Crystal	Space group	System	Method	Remark	Result
GdY2Sc2ZrO12	No. 1	-	r²SCAN	the magnetic order is undecided	largest local moment 6.86 μB; magnetization 0.37 T; energy by which FM order is favored over the best competing order -1 meV per magnetic atom
In3AlP4	P-43m	-	the study of doping limits (r²SCAN, against HSE06's band edges)	-	depth of the n-type pinning level below the bottom of the conduction band -0.45 eV; Fermi-level limit for hole doping, measured upward from the top of the valence band -0.15 eV; doping limit (lesser of n-type and p-type) -0.45 eV
Pt2NiAl	No. 123	(2 2 1)-oriented surface	r²SCAN+rVV10	-	surface energy σ 2.42 J/m²
NaCo2As2	No. 139	-	r²SCAN	-	area-weighted mean surface energy from the Wulff construction 0.66 J/m²; percentage of total facet area from the dominant form in the equilibrium morphology 44 %; equilibrium crystal shape (ECS) flatness 3.19; elongation of the Wulff shape 1; equilibrium crystal shape (ECS) sphericity Ψ 0.76; E_form (5 nm NP) -0.192 eV per atom
copper(I) orthovanadate (Cu3VO4)	No. 15	-	r²SCAN+U	-	D_calc 5.53 g/cm^3; E_hull (compound itself excluded from the hull) 36 meV/atom
2H-vanadium(IV) selenide	No. 194	-	rev-vdW-DF2	-	ΔH_f -0.72 eV per atom
NaCrTiO4	No. 62	-	r²SCAN	-	net magnetization 0.00 μB/atom
Pd4Pb	I4/m	(121) surface	r²SCAN	-	vacuum work function 4.74 eV